Task: estimate the optB88-vdW result for strontia (SrO) (space group P4/nmm) (remark: doubtful: the cell is unstable against strain in DFT).
Answer: elastic constant C11 -86.25 GPa, elastic constant C12 317.7 GPa, elastic constant C13 -7.11 GPa, elastic constant C33 89.89 GPa and elastic constant C44 5.69 GPa

Task: estimate the DFT-r2SCAN result for Ti5Cr2N7 (space group C2/m) (C2/m order with 33% unlike pairs).
Answer: density of states within about 0.4 eV of the Fermi level 0.376 states/eV per atom, spin polarisation near the Fermi level -8.34 % and largest spin moment on one atom 2.480 μB

Q: What does DFT-PBEsol give for Co6TiSiGe5 (space group P6mm) (-0.75% uniaxial strain parallel to [0001])?
A: The volume is 12.3 Å³/atom.

Q: What does DFT-PBEsol give for a sheet of BiSbS3 (uniaxial ΔL/L0 = -1.5% along the in-plane direction orthogonal to a shortest lattice vector) (remark: doubtful)?
A: The electron affinity is 5.20 eV.